Calculated properties

NbOI2-type phase of monolayer NbOI2, at -1% biaxial strain, uniform polarization reversal at fixed lattice | DFT-r2SCAN (remark: not checked against measurements) | switching barrier 5.59 meV per 8-atom cell
HfSiO4 (I41/amd), B on Si's site next to interstitial H, charge -1, spin 1/2, about C1 symmetry, nucleus: B with 3 O at 1.44 to 1.48 Å, part of the defect and with the most spin | PBEsol on HSE06 geometries (remark: this charge is never the stable one) | isotropic ¹¹B hyperfine coupling a 199 MHz | axial ¹¹B hyperfine coupling b (A∥ = a + 2b) 26.0 MHz | quadrupole coupling eQVzz/h of ¹¹B -0.53 MHz | net spin on the atom (in its Voronoi cell) 0.388 electrons
splitting of surface-bound MoCl5 into adsorbed MoCl4 and one chlorine adatom on the silicon-terminated (112) face of tetragonal MoSi2 precovered with 19.4 molybdenum atoms per square nanometer, 1.24 nm² cell | r2SCAN+rVV10//rev-vdW-DF2 (remark: this method puts whole depositions too far uphill; the surface itself rearranges; the layer rearranges into a lower form than its reference; an adsorbed state may be short-lived; it may split as it lands) | reaction energy (each species adsorbed separately) -1.96 eV
gaseous GaCl(OEt), name: chloro(ethoxo)gallium | G0W0@ωB97X-D3(BJ)//ωB97X-D3(BJ) (remark: not checked against measurements) | binding energy of occupied level 13 (counted from the highest, with levels of like energy grouped) 16.0 eV | binding energy of occupied level 14 (counted from the highest, with levels of like energy grouped) 16.7 eV | binding energy of occupied level 15 (counted from the highest, with levels of like energy grouped) 20.6 eV | binding energy of occupied level 16 (counted from the highest, with levels of like energy grouped) 24.2 eV | binding energy of occupied level 17 (counted from the highest, with levels of like energy grouped) 24.5 eV | binding energy of occupied level 18 (counted from the highest, with levels of like energy grouped) 24.7 eV
Si(111) with a full monolayer of H, one bound to each top Si atom, S atom (bonded to 2 Si of the surface) of adsorbed atomic S, coverage 0.87 per nm² | r2SCAN ΔSCF on r2SCAN+rVV10 geometries (remark: its lab check passed, but had no case like this; at best metastable, as a reacted form is lower; a bond of the surface opens) | core-level S 2p3/2 binding energy (from the vacuum level of the adsorbate-free surface, calibrated to one measured line) 166.27 eV
the gas-phase dissociative ionization e⁻ + WMe6 → WMe5 + CH3⁺ + 2 e⁻ | CCSD(T)//ωB97X-D3(BJ) (remark: not checked against measurements) | thermochemical threshold energy at 0 K 11.38 eV
zinc-blende GaAs (F-43m), C on As's site next to Se on As's site, charge 0, atom: Ga with 1 C at 2.02 Å, 2 As at 2.49 Å and 1 Se at 2.69 Å, 2.0 Å from the defect | HSE06 ΔSCF on r2SCAN geometries (remark: such values missed their lab check, which had only other elements; one k-point can split like atoms by about 0.3 eV) | core-level Ga 2p binding-energy shift (relative to the perfect crystal) 0.26 eV
a-GaZnO (Ga:Zn = 1:5), Zn atom (bonded to 4 O; 3.75 Å from the defect) at interstitial H (charge -1; as H on metal; nearest metals Zn at 1.8 Å, Zn at 1.8 Å, Zn at 2.6 Å, Zn at 2.8 Å and Zn at 2.8 Å) | LAK on r2SCAN geometries (remark: such values missed their lab check; a learned potential made the glass; usually not the lowest form at this charge) | quadrupole coupling C_Q of ⁶⁷Zn -19.4 MHz
Mg(C5H5)2/Pd(111) (clean surface), coverage 0.95 per nm², reacted: split into MgC5H5 (on Pd) and C5H5 (on Pd), 5 Mg-C bonds opened | r2SCAN+rVV10 | net Bader charge on the adsorbate's original atoms 0.80 e | work function change on adsorption -0.67 eV
hexagonal La2O3 (P-3m1), Hf on La's site next to a vacancy of O, charge -2, spin 3/2, on the O site with 4 La at a mean 2.39 Å, about C3v symmetry, nucleus: La with 6 O at 2.39 to 2.97 Å, with the most spin, mean of 3 alike | DFT-HSE06 (remark: hardly checked against measurements for such a metal; the ground state is unsure; the orbital term is left out, and may be large; the isotropic part lacks core polarization) | isotropic ¹³⁹La hyperfine coupling a 62.5 MHz | axial ¹³⁹La hyperfine coupling b (A∥ = a + 2b) 5.71 MHz
a-InZnO (In:Zn = 1:2), O atom (neighbours Zn at 1.95 Å (which has 4 O), Zn at 2.03 Å (4 O), In at 2.06 Å (6 O), Zn at 2.26 Å (5 O)), defect-free, quenched sample 7, 1 eV broadening, energy scale calibrated to ZnO's measured peak | r2SCAN with a full core hole (remark: not checked against measurements; a learned potential made the glass) | peak cross-section of the O K-edge absorption (1st of 3 peaks) 0.95 Mb | peak cross-section of the O K-edge absorption (2nd of 3 peaks) 0.62 Mb | peak cross-section of the O K-edge absorption (3rd of 3 peaks) 0.41 Mb
HCOOH* decomposition to CHOH* and O* on the (111) face of iridium carrying 3.1 acetylacetonate groups per square nanometer, 1.61 nm² cell, acac: acetylacetonate | rev-vdW-DF2 (remark: this method missed its lab check on clean surfaces' barriers; the layer has a lower arrangement that the search missed; counts from the reactant's rearranged layer; the top may be too high, as its layer is in a higher form than the reactant's; the search may have missed a lower arrangement of the layer) | energy of the transition state relative to the gas-phase reactant 1.09 eV
rearranged form of amorphous Si3N4 with F and NH, one impact of a neutral 25 eV Br atom, incident along the normal, on a line that passes 1.77 Å from H 0.7 Å above the top and 1.30 Å from N at the top, slab at 0 K | r2SCAN molecular dynamics (remark: one trajectory, not a mean; a learned potential made the glass) | greatest recoil energy of any of the slab's N atoms 3.00 eV | greatest recoil energy of any of the slab's F atoms 0.85 eV | greatest recoil energy of any of the slab's H atoms 0.54 eV
α-cristobalite SiO2(101) at a hydroxyl coverage of 4.9 nm⁻² (one OH per silanol Si), reaction OH* + tBuOH → OtBu* + H2O (surface group's replacement), 1.63 nm² cell | r2SCAN+rVV10 (remark: charges from the smooth valence density) | Bader charge of the reacting Si atom at the transition state 3.25 e | Bader charge of the reacting H atom at the transition state 0.65 e
melt-quenched amorphous InGaZnO4 (quench rate 270 K/ps), In atom (bonded to 6 O; 3.93 Å from the defect) at an O vacancy with one H 4.0 Å away (charge +1; as H on metal; the missing O was bonded to 1 In and 2 Zn; the metals nearest to the vacant site are Zn at 1.8 Å, In at 2.2 Å, Zn at 2.3 Å, In at 2.8 Å and Ga at 3.1 Å) | DFT-r2SCAN (remark: such values missed their lab check, which had only other elements; a learned potential made the glass; includes a lasting rearrangement of the glass) | quadrupole coupling C_Q of ¹¹⁵In -213 MHz | field-gradient asymmetry η 0.59
ordered Hf0.5Zr0.5O2 (Pc, #7), interstitial H paired with a Ta-on-Hf substitution (H_i–Ta_Hf), net spin 0 μB at charge -2 and 1 μB at charge -3 | DD-r2SCAN (remark: such values missed their lab check) | vertical emission energy if radiative (electron capture at charge -2) 0.07 eV | vertical photoionization energy (electron release from charge -3) 1.65 eV
monoclinic HfO2 (P21/c), In on Hf's site next to interstitial Cu, charge -1, spin 1/2, about C1 symmetry, nucleus: In with 7 O at 2.16 to 2.34 Å and 1 Cu at 2.58 Å, part of the defect, 2.58 Å from the atom with the most spin | PBEsol on HSE06 geometries (remark: this charge is never the stable one) | quadrupole coupling eQVzz/h of ¹¹⁵In -79.3 MHz | net spin on the atom (in its Voronoi cell) 0.003 electrons
alpha-Al2O3, vacancy on the O sublattice paired with a Ga-on-Al substitution (V_O–Ga_Al), charge -1, spin 1/2, about C1 symmetry, nucleus: O with 3 Al at 1.82 to 1.91 Å and 1 Ga at 2.18 Å, 2.18 Å from the atom with the most spin | DFT-HSE06 | net p spin on the atom (in its PAW sphere) 0.015 electrons
NTa (P-6m2, #187), sodium impurity atoms dissolved, rich limits set by the pure elements or spontaneous vacancies, ignoring other compounds | optB86b-vdW on r2SCAN geometries (remark: the same calculation in r2SCAN missed its lab check; a structure wasn't relaxed in its final electronic state; this route is in doubt) | equilibrium activation energy of diffusion by Ta vacancies, from its most stable site (Ta-rich) 5.82 eV | equilibrium activation energy of diffusion by Ta vacancies, from its most stable site (N-rich) 3.15 eV
Ta diffusion along the coincidence interface of Mo(001) with TiN(001), matched at 8:9 surface cells, rotated by 45°, TiN strained by -0.7% and -0.7% | RPBE (remark: the same calculation in r2SCAN missed its lab check; an idealized interface; may depend on the cell's width) | migration barrier of the Ta interstitial or interstitialcy (along [010]) 1.72 eV | migration barrier of the Ta interstitial or interstitialcy (along [-100]) 1.72 eV
Ti on Al's site near the interface of amorphous Al2O3 on amorphous InGa3Zn2O8, 0.0 Å into the amorphous InGa3Zn2O8 from interface 1, at a site bonded to 5 O | DFT-HSE06 (remark: one site in one model; one charge is only metastable; the glass itself may hold the carrier) | vertical level above valence band of amorphous InGa3Zn2O8 (charge 0 to +1) 2.43 eV | relaxation energy after the vertical transition (charge 0 to +1) 1.30 eV | mass-weighted displacement ΔQ between the charge states (+1/0) 3.7 amu^½ Å
MgZnO2 (Pmc21), P on O's site, an ordered alloy, on the 2a site with 2 Mg + 2 Zn neighbours at a mean 1.98 Å, with the pure elements as reservoirs | rev-vdW-DF2 with HSE06 band edges (remark: not checked against measurements) | formation energy with Fermi level in mid gap 6.21 eV | most stable charge with Fermi level in mid gap 1 e
CuAl2 (I4/mcm), randomly placed Ga atoms on Al sites, 6.2 per 100 lattice sites, or 9% of the Al sites | r2SCAN on PBEsol geometries | rough share of the projected density of states at the Fermi level (on Cu) 51 % | rough share of the projected density of states at the Fermi level (on Al) 38 % | rough share of the projected density of states at the Fermi level (on Ga) 10 %
RhAl (CsCl prototype), Σ3 (111)[1-10] symmetric tilt grain boundary, Ag on Rh site, one solute atom per 0.61 nm² | DFT-PBEsol (remark: not checked against measurements; the fracture surfaces are metastable) | Rice-Wang change in the work of separation per solute atom (negative if embrittling) (solute at its most stable site on either fracture surface) -1.66 eV
single Ta atom on free-standing ML 1H-MoSe2 with a pair of nearest-neighbour vacant Se columns, where it lands, in a periodic sheet of 77 atoms | HSE06+rVV10 on r2SCAN+rVV10 geometries | highest filled level relative to the vacuum (on the atom's side) -5.46 eV | lowest empty level relative to the vacuum (on the atom's side) -4.56 eV
Ru(dmbd)(CO)3 adsorbed on Al-terminated RuAl(100) precovered with 6.2 CH3 per nm², 1.61 nm² cell, dmbd: 2,3-dimethylbutadiene | optB88-vdW//rev-vdW-DF2 (remark: the same calculation in rev-vdW-DF2 missed its lab check on clean surfaces) | adsorption energy (negative if bound) -0.87 eV
bare Rh(111), surface Rh atom (bonded to 9 Rh, and to Cu of the adsorbate; level with the adsorbate-free surface's top heavy atom; one of 3 alike) beside the adsorbed product of the step Cu(acac)2 → Cu(acac)* + acac*, coverage 1.01 per nm² | PBEsol ΔSCF on r2SCAN+rVV10 geometries (remark: its lab check passed, but had no case like this; the product may have lower forms) | core-level Rh 3d5/2 binding energy (from the Fermi level, calibrated to one measured line) 306.89 eV | core-level Rh 3d5/2 binding-energy shift (relative to the substrate's own line) -0.33 eV
In-Ga-Zn oxide (amorphous, 3:2:1 metal atomic ratio), Zn atom (bonded to 4 O; 3.06 Å from the defect) at an O vacancy (charge 0; the missing O was bonded to 1 In, 2 Ga and 1 Zn; nearest metals In at 1.6 Å, Ga at 1.6 Å, Ga at 2.7 Å, Zn at 3.1 Å and Ga at 3.2 Å) | HSE06 on r2SCAN geometries (remark: such values missed their lab check; a learned potential made the glass; the structure isn't a minimum in HSE06) | quadrupole coupling C_Q of ⁶⁷Zn 39.0 MHz
Si-O bond breaking by HF2⁻(aq) in SiO2 modeled as a SiF3-OSi(OH)3 cluster, 4 further explicit waters, etchant at 1 mol/L, associative path | PBE0-D3(BJ)/SMD//B3LYP-D4 (remark: this method missed its lab check) | Gibbs energy of the product complex relative to the separated reactants (25 °C) -43.8 kJ/mol
m-O2Zr, Cd-on-Zr substitution (Cd_Zr), net spin 2 μB at charge +2 and 1 μB at charge +1 | DFT-HSE06 (remark: the same atoms are lower as another defect; the carrier changes its orbital on the way; the host also self-traps holes; from an extrapolated curve; such barriers missed their lab check, and real ones can be far lower) | classical capture barrier from the configuration-coordinate curves (hole capture at charge +1) 0.14 eV | Marcus capture barrier (hole capture at charge +1) 0.14 eV
gaseous MgCl(OtBu), name: (tert-butoxo)chloromagnesium | G0W0@ωB97X-D3(BJ)//ωB97X-D3(BJ) (remark: not checked against measurements) | binding energy of occupied level 8 (counted from the highest, with levels of like energy grouped) 15.3 eV | binding energy of occupied level 9 (counted from the highest, with levels of like energy grouped) 15.8 eV | binding energy of occupied level 10 (counted from the highest, with levels of like energy grouped) 18.3 eV | binding energy of occupied level 11 (counted from the highest, with levels of like energy grouped) 22.3 eV | binding energy of occupied level 12 (counted from the highest, with levels of like energy grouped) 24.1 eV | binding energy of occupied level 13 (counted from the highest, with levels of like energy grouped) 24.5 eV
GaN, vacancy on the N sublattice paired with a P-on-N substitution (V_N–P_N), net spin 0 μB at charge +1 and 1 μB at charge 0, in a metastable form at charge +1 | HISS (remark: such values missed their lab check) | relaxation energy (charge +1, from the geometry of charge 0) 0.86 eV | Huang Rhys factor (charge +1, from the geometry of charge 0) 30 | effective phonon energy (charge +1, along the +1/0 configuration coordinate) 25 meV | relaxation energy (charge 0, from the geometry of charge +1) 0.83 eV | Huang Rhys factor (charge 0, from the geometry of charge +1) 28 | effective phonon energy (charge 0, along the +1/0 configuration coordinate) 26 meV